Simulation summary

Crystal & Space group & Case & Method & Remark & Result & observed \\
\hline
GaBNP & P3m1 & (11-20) surface, 7.9 Å film & HSE06 hybrid DFT & - & EA 3.5 eV & - \\
Cu$_2$CdSiS$_3$Se(0 1 0) surface & Cm & 15.5-Å-thick slab & HSE06 hybrid DFT & - & computed band gap E$_g$ 2.4 eV & - \\
PtS$_2$Cl$_2$ & C2/m & 2D form, 4-layer stack & HISS & - & computed direct band gap 1.793 eV & - \\
PtPdNi$_2$ & R$\bar{3}$m & - & DFT (PBEsol) & without LO-TO splitting & highest optical phonon frequency at Γ 288 cm⁻¹ & - \\
Mg$_2$Rh$_3$In(0 1 0) surface & Cmmm & 13.2-Å-thick slab & r2SCAN meta-GGA & - & E$_{surf}$ 1.8 J/m2 & - \\
L12 Ni$_3$Fe & Pm$\bar{3}$m & calcium atom occupying an iron lattice site, 1 of 8 replaced & AM05 & doubtful: it includes the strain energy of another functional's geometry & substitutional energy 1.6 eV & - \\
La$_2$Pd$_4$InSi$_3$ & P$\bar{4}$m2 & neutral hydrogen interstitial, vs. pure elements, 30 atoms/cell & DFT (PBEsol) & - & E$_{form}$ 0.1 eV & - \\
Au$_5$GaSn$_4$ & P1 & neutral tin-on-gold antisite defect (site 5 of 5), vs. pure elements, 30 atoms/cell & r2SCAN meta-GGA & - & E$_{form}$ 0.7 eV & - \\
LaCoAl & Pbcm & Pd substituting for Co, 1 in 8 & r2SCAN meta-GGA & - & length of lattice vector a 5.747 angstrom; cell parameter along the b axis 7.712 angstrom; lattice constant c 5.430 angstrom; ⟨d$_{NN}$⟩ (dopant site, 11-fold coordination) 2.949 angstrom; volumetric strain based on volume per atom 1.438 % & - \\
CoNi$_2$Al$_4$(1 0 0) surface & C2/m & 13.1-Å-thick slab & DFT (PBEsol) & - & density of states within about 0.2 eV of the Fermi energy 0.369 states/eV per atom & - \\
Mo$_4$Co$_3$ & P6/mmm & - & GAM & - & density of states within about 0.4 eV of the Fermi energy 1.221 states/eV per atom; VRH shear modulus G 132.1 GPa; aggregate Young's modulus Y (VRH) 338.0 GPa; c$_{11}$ 435.9 GPa; c$_{12}$ 212.8 GPa; c$_{13}$ 110.6 GPa & - \\
Rb$_2$Na$_2$Pb$_4$Sb$_3$As & Cm & - & HSE06 hybrid DFT & doubtful & CBM effective mass 0.22 m_e & - \\
Cs2ThI4Br2 & I4/mmm, #139 & - & PET-OMat-S (machine-learned potential) & - & V/N 50 Å^3/atom & - \\
Mg$_2$SiO$_4$ & P$\bar{3}$m1 & tin atom occupying a silicon lattice site, 1 of 6 replaced & HSE06 hybrid DFT & - & computed widest gap in the density of states around E$_F$ 5.565 eV; computed energy gap between occupied and unoccupied states 5.565 eV & undoped Mg2SiO4 (forsterite, Pnma): band gap 8.7 eV (300 K, normal-incidence specular reflectance) \\
TiBr$_2$ & - & 2D form & DFT-LDA & - & VBM depth below vacuum 4.5 eV & - \\
ScGeSbTe$_4$ & P1 & neutral germanium vacancy (site 2 of 2), 28-atom host supercell & DFT (PBEsol) & - & average outward relaxation of the first-neighbor shell around the defect 0.037 angstrom; maximum host-atom displacement 1.075 angstrom & - \\
Zr$_2$TiO$_6$(0 0 1) surface & P4$_2$/mnm & 14.1-Å-thick slab & OFR2 & - & EA 1.8 eV & - \\
Hf$_2$ZrC$_2$N(11$\bar{2}$0) surface & P3m1 & 9.8-Å-thick slab & rVV10 & - & density of states within about 0.2 eV of the Fermi energy 0.338 states/eV per atom & - \\
Sc$_3$Ag$_3$Te$_4$Se$_2$ & C2/m & - & DFT (PBEsol) & - & V/N 24 Å^3/atom & - \\
ZrPd2In & - & (110) film, about 9 Å thick & r2SCAN meta-GGA & - & WF 4.0 eV & - \\
Cu6InSn & P-6m2 & - & MACE-MPA-0 (machine-learned potential) & - & V/N 14 Å^3/atom & - \\
GaAl2P2Sb & I-4m2 & (100) surface, 4.0 Å film & DFT-LDA & - & computed band gap E$_g$ 1.2 eV & - \\
CaFAt & P4/nmm & 2D form, 1L & r2SCAN+D4 & - & energy of cleavage 0.2 J/m2 & - \\
cubic Laves phase TaCr$_2$ & - & silver atom occupying a tantalum lattice site, 1 of 8 replaced & DFT (PBEsol) & - & substitutional energy 1.9 eV & - \\